First-principles data

| Crystal | Case | Method | Remark | Result |
|---|---|---|---|---|
| an O vacancy near the interface of Al2O3 on 4H-SiC(0001) | 4.8 Å into the amorphous Al2O3 from interface 1, the Si face, (0001), of 4H-SiC against Al2O3, at a site bonded to 4 Al | r2SCAN | one site in one model; a lower structure may be missing; the same calculation in HSE06 missed its lab check | effective correlation energy U (charge +1) -0.21 eV |
| InGaZnO4 in a low-density amorphous state at 4.75 g/cm³ | O atom (bonded to 1 In and 3 Ga at 1.92 to 2.51 Å), defect-free, melt-quenched sample 1 | HSE06 on r2SCAN geometries | such values missed their lab check; a learned potential made the glass | quadrupole coupling C_Q of ¹⁷O 3.57 MHz |
| Al(CH3)(ads) on Ir(111) | slab cell with a surface area of 1.03 nm² | RPBE//rev-vdW-DF2 | not checked against measurements | mean formation energy per adsorbate (1.0 per nm², against Al(s), CH4(g) and H2(g)) -1.21 eV; mean formation energy per adsorbate (2.9 per nm², against Al(s), CH4(g) and H2(g)) -1.20 eV; mean formation energy per adsorbate (3.9 per nm², against Al(s), CH4(g) and H2(g)) -1.19 eV; mean formation energy per adsorbate (5.8 per nm², against Al(s), CH4(g) and H2(g)) -1.13 eV; mean formation energy per adsorbate (6.8 per nm², against Al(s), CH4(g) and H2(g)) -1.08 eV; mean formation energy per adsorbate (8.7 per nm², against Al(s), CH4(g) and H2(g)) -0.80 eV |
| amorphous ternary oxide containing indium and zinc in a mole ratio of 1 to 3 | O atom (bonded to 2 In and 2 Zn; to 1 In and 3 Zn without the defect; 2.68 Å from the defect) at an O vacancy (charge +2; the missing O was bonded to 1 In and 3 Zn; nearest metals Zn at 2.1 Å, In at 2.2 Å, Zn at 2.3 Å, Zn at 2.4 Å and In at 3.4 Å) | LAK on r2SCAN geometries | such values missed their lab check; a learned potential made the glass; includes a lasting rearrangement of the glass; the sign means little, as η is near 1 | quadrupole coupling C_Q of ¹⁷O 2.69 MHz |
| AlH3Cl(a) + WO2Cl(a) → WHO2Cl(a) + AlH2Cl(a) on a W(110) surface | - | optB88-vdW//rev-vdW-DF2 | this method puts whole depositions too far uphill | reaction energy (each species adsorbed separately) 0.27 eV |
| asymmetric Σ75 (3 -4 0)/(2 -11 10) coincidence site lattice boundary of 52.2° misorientation in CsCl-type RuAl with Al substituted for Ru | antisites at 1.5 at./nm² in the lowest-energy distribution found | LAK + Landauer transport | the same calculation in r2SCAN missed its lab check on pure metals' clean boundaries | specific resistance 1.63 fΩ m²; mean electron reflection probability (incident from the (3 -4 0) grain) 68.8 %; mean electron reflection probability (incident from the (2 -11 10) grain) 69.0 %; Landauer conductance per area 0.4221 ×10¹⁵ S/m² |
| In-Ga-Zn oxide (amorphous, 2:1:1 metal atomic ratio) | O atom (bonded to 2 In and 1 Ga; 2.90 Å from the defect) at an O vacancy holding one H (charge +1; as H on metal; the missing O was bonded to 1 In and 2 Ga; nearest metals In at 1.9 Å, Ga at 2.4 Å, Ga at 2.7 Å, Zn at 3.2 Å and Zn at 3.3 Å) | HSE06 on r2SCAN geometries | such values missed their lab check; a learned potential made the glass | quadrupole coupling C_Q of ¹⁷O -4.15 MHz |
| free-standing (110) slab of monoclinic (P21/c) HfO2 with 8 cation layers | pristine surface | r2SCAN+rVV10 | not checked against measurements; the k-mesh can miss a band edge | ionisation energy (mean of both faces) 6.09 eV; electron affinity (mean of both faces) 1.78 eV; calculated band gap (counting any surface states) 4.31 eV |